Computed values

Q: What does rev-vdW-DF2 give for the band of the N-H stretch of weakly hydrogen-bonded NH bonded to two Si (3 modes per cell) at the reacting site before the step N-H* + Hf(OMe)4 → N-Hf(OMe)3* + MeOH on β-Si<sub>3</sub>N<sub>4</sub>(0001) surface terminated with 6.0 NH<sub>2</sub> and 6.0 NH per nm² (in-plane cell area of 1.5 nm²) (remark: not checked against measurements)?
A: The IR intensity per cell from the dynamic dipole normal to the surface is 37 km/mol.

Q: What does ωB97M-V//r2SCAN+rVV10 give for the reaction O-H* + O-SiCl3* → (O)2SiCl2* + HCl (later ligand exchange; following O-H* + SiCl4 → O-SiCl3* + HCl; the grafted Si is bonded to one O of the surface) on hydroxylated α-Al<sub>2</sub>O<sub>3</sub> substrate, (0001) face, bridging OH site density 15.3 nm⁻² (A = 1.37 nm² per surface cell) (remark: not checked against measurements)?
A: The reaction energy including product desorption is 0.88 eV, the reaction energy to separated products at the most favorable site found is 0.56 eV, the reaction energy with products still adsorbed is 0.44 eV and the E<sub>des</sub> of the gaseous product is 0.45 eV.

Q: What does r2SCAN on r2SCAN+rVV10 geometries give for the reaction Si-O + HF → Si-F + H-O of one molecule with one Si-O bond in porous OSG (SiCOH) network of composition Si<sub>27</sub>C<sub>18</sub>O<sub>45</sub>H<sub>54</sub> with three Si atoms for every two methyl groups (single site chosen for low product energy, bond length: 1.63 Å, attacked Si coordination: 3 O + 1 C, leaving O coordination: 2 Si, bond angle at that O: 138°) (remark: barely checked against measurements; the glass is a bond-switching model; probably about 0.2 eV too low, to judge by coupled cluster on molecules; the highest of 2 saddles)?
A: The saddle-point energy (isolated molecule + pristine glass taken as zero) is 0.92 eV and the E<sub>act</sub> with respect to the molecule's most favorable state next to the bond is 1.21 eV.

Q: What does r²SCAN give for an In atom (bonded to 6 O; 2.38 Å from the defect) at interstitial H (charge -1; as a hydroxyl; nearest metals In at 2.4 Å, In at 2.5 Å, Ga at 2.8 Å, In at 2.9 Å and In at 3.0 Å) in amorphous In-Ga oxide (In:Ga = 1:1) (remark: not checked against measurements; a learned potential made the glass; it may ionize in a larger cell; metals trap two of the electrons, and in HSE06 such forms are almost never as stable as charge +1; includes a lasting rearrangement of the glass; without the cell's charged background, about 0.2 eV higher per unit of positive charge; with the core hole its sign may differ)?
A: The initial-state In 1s core-level binding energy shift relative to the In average in the defect-free film is 0.01 eV and the In 1s binding energy shift in the initial-state approximation, relative to the same atom without the defect is 0.07 eV.

Q: What does r2SCAN on r2SCAN+rVV10 geometries give for a Mo atom (in F5Mo; bonded to 5 F, and to Ir of the surface) of the adsorbed product of the step MoF6 → MoF5* + F* on pristine Ir(111) (at a coverage of 0.98/nm²) (remark: the product may have lower forms)?
A: The ground-state q<sub>Bader</sub>(Mo) is 2.45 e, the Bader charge on core-ionised Mo, counting the hole's positive charge is 2.01 e and the number of electrons gained by the adsorbate on core-hole formation from Bader analysis, which overestimates the charge transfer is 1.24.

Task: estimate the ωB97M-V/SMD//B3LYP-D4 result for the first intermediate in the aqueous cleavage of the Si-N bond of Si(NHSiH3)2F-NHSiH3 (a cluster model of silicon nitride) by acid hydrolysis with H3O⁺ (3 further explicit waters, etchant at 1 mol/L, associative path; at this point: adduct).
Answer: Si-N Wiberg bond order (bond to the leaving group) 0.81, IAO-derived charge of the silicon center 1.79 e, q<sub>IAO</sub>(leaving N) -1.17 e and Si-O WBO (newly formed bond) 0.42

Q: What does rev-vdW-DF2 on r2SCAN+rVV10 geometries give for the reaction Si-C + H2O → Si-OH + H-C of one molecule with one Si-C bond in amorphous SiC:H with a hydrogen content of 42 at.% (simulation cell Si<sub>40</sub>C<sub>44</sub>H<sub>60</sub>) (at one 1.91 Å bond picked for a low product, with the attacked Si bonded to 1 H and 3 C, and the leaving C to 1 H and 3 Si at angles of 101°, 103° and 131° to the bond) (remark: not checked against measurements; the glass is a bond-switching model)?
A: The initial-state energy (molecule next to the bond) referenced to the free gas and the bare glass is -0.08 eV.

Task: estimate the r²SCAN result for an O atom (bonded to 1 In and 4 Zn; 2.67 Å from the defect) at interstitial H (charge -1; as a hydroxyl; nearest metals Zn at 2.5 Å, Zn at 2.5 Å, Zn at 2.6 Å, In at 2.6 Å and In at 2.6 Å) in amorphous In-Zn oxide (In:Zn = 1:1) (remark: such values missed their lab check; a learned potential made the glass; metals trap two of the electrons, and in HSE06 such forms are almost never as stable as charge +1).
Answer: ¹⁷O quadrupolar coupling constant C_Q 3.23 MHz and asymmetry η<sub>Q</sub> of the quadrupole coupling tensor 0.58

Q: What does harmonic transition-state theory on RPBE//rev-vdW-DF2 give for SiBrN(CH<sub>3</sub>)<sub>2</sub>* → SiN(CH<sub>3</sub>)<sub>2</sub>* + Br* on the Si-terminated NbSi<sub>2</sub>(10-12) surface?
A: The log10 of the forward rate coefficient in s⁻¹ at 200 °C is 8.5, the log10 of the forward rate coefficient in s⁻¹ at 300 °C is 9.4, the log10 of the forward rate coefficient in s⁻¹ at 400 °C is 10.0 and the log10 of the reverse reaction rate per site in s⁻¹ at unit coverages and 300 °C is 1.7.

Task: estimate the HSE result for a S–Ni defect pair (S<sub>Si</sub>–Ni<sub>i</sub>) in silicon (spin state with total moment 0 μB for defect charge 0 and 1 μB for defect charge -1, metastable form of the defect at charge 0) (remark: it has rearranged away from the named sites; from an extrapolated curve; such barriers missed their lab check, and real ones can be far lower).
Answer: E<sub>b</sub>,n (classical, CC diagram, q = 0 before capture) 0.19 eV

Q: What does GGA-PBEsol give for RhAl(110)/SiO<sub>2</sub>(0001) coincidence interface (α-quartz, O-terminated), Si on Al site (A = 1.25 nm² per solute, coincidence lattice of 10:6 surface meshes, azimuthal rotation 0°, SiO<sub>2</sub> strained by 0.9% and -1.1%) (remark: the same calculation in r2SCAN missed its lab check; an idealized interface, with no sites tried inside the SiO2; the partner has distorted; the conductor would break within itself first; the fracture surfaces are metastable; the bare oxygen-rich face may have a lower form)?
A: The Rice-Wang strengthening energy per solute atom (positive = strengthening, negative = embrittling), solute remaining on the RhAl surface is -1.19 eV.

Q: What does PBEsol ΔSCF on r2SCAN geometries give for a C–Ge defect pair (CN–GeAl) in aluminum nitride (charge 0, atom: Al with 3 N at 1.90 to 1.91 Å and 1 C at 1.92 Å, 1.9 Å from the defect) (remark: such values missed their lab check, which had only other elements)?
A: The ΔE<sub>B</sub>(Al 2p) relative to the perfect crystal is -0.58 eV.

Task: estimate the RPBE//rev-vdW-DF2 result for CF3C(O)2CHC(CF3)O adsorbed on Rh(111) (remark: the same calculation in rev-vdW-DF2 missed its lab check).
Answer: formation energy relative to H<sub>2</sub>O(g), CH<sub>4</sub>(g), HF(g) and H<sub>2</sub>(g) 13.12 eV

Task: estimate the scalar-relativistic r2SCAN result for a pair of neutral Al and Pb atoms in vacuum (minimum-energy electronic state among those found).
Answer: highest occupied one-electron energy level at an internuclear separation of 0.6 Å -2.35 eV, highest occupied one-electron energy level at an internuclear separation of 0.7 Å -3.61 eV, highest occupied one-electron energy level at an internuclear separation of 0.8 Å -6.70 eV, highest occupied one-electron energy level at an internuclear separation of 0.9 Å -6.69 eV, highest occupied one-electron energy level at an internuclear separation of 1 Å -6.22 eV and highest occupied one-electron energy level at an internuclear separation of 1.1 Å -5.86 eV

Task: estimate the HSE06 ΔSCF on r2SCAN+rVV10 geometries result for an F atom (bonded to P; F-P 1.54 Å; one of 3 alike) of gaseous phosphorus pentafluoride (PF5) (isolated molecule).
Answer: F 1s binding energy (referenced to the vacuum level, calibrated to one measured line) 695.27 eV and F 1s binding energy shift relative to F bonded to H in gas-phase HF 0.96 eV

Q: What does rev-vdW-DF2 give for CO<sub>2</sub>(a) → CO(a) + O(a) on the Al-terminated (001) face of θ-CuAl<sub>2</sub> (remark: the surface itself rearranges; the saddle is mainly another motion than the bond's breaking)?
A: The length of the breaking O-C bond in the transition state is 1.45 Å, the magnitude of the imaginary frequency at the transition state in the rigid-slab approximation is 51 cm^-1, the net charge on the adsorbate at the saddle point (Bader partitioning) is -1.77 e and the ZPE difference between transition state and initial state is -0.03 eV.

Q: What does PBEsol on HSE06 geometries give for the model's 9 O atoms bonded to four Al in the amorphous Al2O3 in a stack of (0001) Al<sub>0.25</sub>Ga<sub>0.75</sub>N capped with Al<sub>2</sub>O<sub>3</sub> (remark: atoms' shifts narrowly missed their lab check; one small model of the interface; the glass has partly ordered)?
A: The average initial-state O 1s core-level shift relative to the mean binding energy inside the amorphous Al<sub>2</sub>O<sub>3</sub> is 0.19 eV, the lower end of the range of initial-state O 1s binding energy shifts from the average line inside the amorphous Al<sub>2</sub>O<sub>3</sub> is -0.14 eV and the maximum O 1s binding-energy shift in the initial-state approximation, referenced to the mean in the amorphous Al<sub>2</sub>O<sub>3</sub> interior is 0.64 eV.

Task: estimate the rev-vdW-DF2 result for a single Ge impurity on a subsurface Co site 1.9 Å deep in ferromagnetic Co(0001).
Answer: perpendicular height of germanium measured from the outermost atoms of the clean surface -1.96 Å, Δr(Ge) relative to the lattice site 0.02 Å, minimum Ge–Co interatomic distance 2.48 Å, q<sub>Bader</sub>(Ge) 0.08 e, change in the slab's magnetic moment -3.2 μB and largest shift in a host atom's position 0.06 Å

Task: estimate the PBEsol + Boltzmann transport with a constant mean free path result for CoGe<sub>2</sub>Lu in Cmcm (r2SCAN-relaxed structure, a < c < b) (remark: the same calculation in r2SCAN missed its lab check; so anisotropic that a polycrystal's value can lie far from the mean).
Answer: low-field ordinary Hall constant at 295 K for a field applied along the a direction (positive if hole-like) 2.48 ×10⁻¹⁰ m³/C, ordinary Hall coefficient R<sub>0</sub> at 295 K in a weak field parallel to b (negative for electron-like carriers) -0.145 ×10⁻¹⁰ m³/C, ordinary Hall resistivity per unit field ρ<sub>H</sub>/B at 295 K for weak B along c (negative for electron-like conduction) 2.59 ×10⁻¹⁰ m³/C and 295 K ordinary Hall coeff. (low field, avg. over directions, − for electrons, + for holes) 1.64 ×10⁻¹⁰ m³/C

Task: estimate the r²SCAN result for a Zn atom (bonded to 4 O; 3.05 Å from the defect) at an O vacancy (charge +2; the missing O was bonded to 3 Ga; nearest metals Ga at 1.9 Å, Ga at 1.9 Å, Ga at 2.4 Å, Zn at 2.7 Å and Zn at 3.1 Å) in amorphous mixed oxide of indium, gallium and zinc in the atomic proportions 1:3:2 (remark: not checked against measurements; a learned potential made the glass; without the cell's charged background, about 0.2 eV higher per unit of positive charge; with the core hole its sign may differ).
Answer: initial-state Zn 1s core-level binding energy shift relative to the Zn average in the defect-free film 0.12 eV and Zn 1s binding energy shift in the initial-state approximation, relative to the same atom without the defect 0.81 eV

Task: estimate the scalar-relativistic LDA result for an isolated pair of neutral H and Pt atoms (lowest electronic state found, relative to the separate atoms) (remark: not checked against measurements).
Answer: two-body interaction energy at 0.3 Å separation 517.6 eV, two-body interaction energy at 0.35 Å separation 355.8 eV and two-body interaction energy at 0.4 Å separation 251.1 eV

Task: estimate the transition-state theory on ωB97M-V//r2SCAN+rVV10 result for the reaction O-H* + HfCp(NMe2)3 → O-Hf(C5H5)(NMe2)2* + HNMe2 (HfCp(NMe2)3 = (cyclopentadienyl)tris(dimethylamido)hafnium) at a full inhibitor layer of 1,3-dimethylimidazol-2-ylidene (bound by IMe + H* → C5H9N2*; 0.7 per nm²) on amorphous SiO2 with 4.1 OH per nm² (1.45 nm² cell, gas at 10 Pa) (remark: not checked against measurements; an unconfirmed saddle; one patch of a glass that a learned potential made; the separated products may be too high; the slab has a lower form; with estimated vibrations).
Answer: log10(r<sub>net</sub> / s⁻¹) per site at 150 °C, competing reactions neglected 4.1, log10(r<sub>net</sub> / s⁻¹) per site at 250 °C, competing reactions neglected 4.1 and log10(r<sub>net</sub> / s⁻¹) per site at 350 °C, competing reactions neglected 4.0

Task: estimate the LDA on r2SCAN+rVV10 geometries result for a free-standing (001) slab of polar orthorhombic (Pca21) Hf<sub>0.5</sub>Zr<sub>0.5</sub>O<sub>2</sub> with 6 cation layers (slab with 2 HCl taken up per side in a 26 Å² cell, c as the polar axis, Hf planes alternating with Zr planes, positive/negative faces defined as cut) (remark: not checked against measurements).
Answer: E(parent bulk) − E(monoclinic P21/c bulk) 43.9 meV per cation

Task: estimate the LC-ωPBE-D3(BJ)/SMD//B3LYP-D4 result for HF<sub>2</sub>⁻-mediated Si–N bond breaking in the Si(OH)<sub>3</sub>-NHSiH<sub>3</sub> cluster model of silicon nitride in water (3 extra explicit H2O, [etchant] = 1 M, associative pathway) (remark: this method missed its lab check).
Answer: G<sub>rel</sub> of the reactant complex (RC) at 25 °C, with the infinitely separated reactants set to zero 15.0 kJ mol⁻¹, G(TS1) − G(separated reactants) for Si–F bond formation with H transfer at 25 °C 52.6 kJ mol⁻¹, Gibbs energy change from the separated reactants to the first intermediate (adduct) at 25 °C 34.4 kJ mol⁻¹, ΔG(separated reactants → TS2) at 25 °C with 2 H transfers in TS2 59.2 kJ mol⁻¹, ΔG of the second intermediate vs. separated reactants (adduct, 25 °C) 0.3 kJ mol⁻¹ and free energy of the third transition state (Si-N bond breaking) with respect to the isolated reactants at 25 °C 14.3 kJ mol⁻¹

Task: estimate the HSE06 on r2SCAN geometries result for the inversion domain boundary of the type IDB* on (10-10) in CdS in P63mc (under 2% tensile biaxial strain in the plane, repeated every 28 Å) (remark: not checked against measurements).
Answer: computed band gap of the unfaulted crystal 2.032 eV

Task: estimate the DD-PBE0 on HSE06 geometries result for a Zn–H defect pair (Zn<sub>In</sub>–H<sub>i</sub>) in bixbyite indium oxide in Ia-3 (charge +1, spin 1/2, on the In site with 6 O at a mean 2.19 Å, about C1 symmetry, nucleus: In with 6 O at 2.15 to 2.26 Å, 2.26 Å from the atom with the most spin).
Answer: C<sub>Q</sub>(¹¹⁵In) 170 MHz and net spin within the atom's Voronoi cell -0.005 electrons

Task: estimate the HSE06//r2SCAN+rVV10 result for HCl-treated ZnO(10-10) (wurtzite, bare before treatment, 1.5 molecules adsorbed per nm²) (surface area of 1.34 nm² per cell).
Answer: slab VBM vs. vacuum -7.61 eV and E<sub>CBM</sub> − E<sub>vac</sub> of the slab -5.01 eV

Task: estimate the DD-RSH-CAM result for In on Ge's site in cristobalite-like GeSe2 in I-42d.
Answer: shortest In–Se separation, defect charge +1 2.52 Å, displacement of In from the lattice site in charge state +1 0.19 Å, shortest In–Se separation, defect charge 0 2.55 Å, displacement of In from the lattice site in charge state 0 0.07 Å, shortest In–Se separation, defect charge -1 2.57 Å and displacement of In from the lattice site in charge state -1 0.02 Å

Q: What does r2SCAN-D4//ωB97X-D3(BJ) give for a reaction intermediate along the gas-phase insertion pathway from ZrF<sub>4</sub> and SiCl<sub>2</sub> to Zr(SiCl<sub>2</sub>F)F<sub>3</sub> (singlet state, old and new bonds both present) (remark: not checked against measurements)?
A: The relative enthalpy at 298 K (vs. separated reactants) is -94.5 kJ mol⁻¹.

Q: What does GGA-PBEsol give for wurtzite AlN co-doped with Sr (12.5% of cation sites) and Si (12.5% of cation sites) (zero stress, one Al<sub>36</sub>Sr<sub>6</sub>Si<sub>6</sub>N<sub>48</sub> special quasirandom structure (SQS), single-domain) (remark: the same calculation in r2SCAN+rVV10 missed its lab check)?
A: The piezoelectric charge coefficient (d33) is 5.4 pm/V, the piezoelectric charge coefficient (d31) is -2.4 pm/V, the piezoelectric charge coefficient (d15) is -4.7 pm/V and the effective piezoelectric coefficient d33,f of a clamped film along c is 3.86 pm/V.

Task: estimate the HSE result for an interstitial H atom (H<sub>i</sub>) in gallium phosphide (charge 0, spin 1/2, about C3v symmetry, nucleus: Ga with 4 P at 2.37 to 2.63 Å, with the most spin) (remark: this charge is never the stable one; the isotropic part lacks core polarization).
Answer: ⁶⁹Ga isotropic hyperfine coupling 1413 MHz and dipolar hyperfine coupling T(⁶⁹Ga) (A∥ = A<sub>iso</sub> + 2T) 66.0 MHz

Q: What does PBEsol (partly with r2SCAN force constants) + T-matrix and Boltzmann transport give for a P atom occupying an In lattice site (PIn) in indium arsenide (charge state +2, free-carrier scattering neglected) (remark: the same calculation in r2SCAN missed its lab check on dopants that give free carriers; the defect's scattering is probably a little low; the host's gap nearly or wholly closes in this functional)?
A: The κ<sub>ph</sub> (T = 300 K, n<sub>def</sub> = 1 × 10¹⁷ cm⁻³) is 20.8 W m⁻¹ K⁻¹, the phononic thermal conductivity at 300 K with 1 × 10¹⁸ defects per cubic centimeter is 20.6 W m⁻¹ K⁻¹, the phonon thermal conductivity at 300 K and a defect density of 1 × 10¹⁹ cm⁻³ is 19.3 W m⁻¹ K⁻¹, the phononic thermal conductivity at 300 K with 1 × 10²⁰ defects per cubic centimeter is 14.1 W m⁻¹ K⁻¹ and the lattice thermal conductivity (LTC) with 1 × 10^21 defects/cm^3 at T = 300 K is 7.39 W m⁻¹ K⁻¹.